DFT results

ωB97M-V//ωB97X-D3(BJ) gives the gas-phase dissociation Hf(NMe2)3(OMe) → Hf(NMe2)3 + OCH3 (remark: not checked against measurements) a D_0 of 5.30 eV.

RPBE//r2SCAN+rVV10 predicts that the reaction OH* + Hacac → acac* + H2O (Hacac = acetylacetone (enol)) on TiN(111), with a full layer of O in the places of the next N, and H on one O in three (0.93 nm² cell) (remark: not checked against measurements) has a reaction energy with the products still adsorbed, referenced to the separated reactants of 1.39 eV, a ΔE_r for non-interacting reactants going to non-interacting products of 1.75 eV and an energy of desorption of the volatile product of 0.37 eV.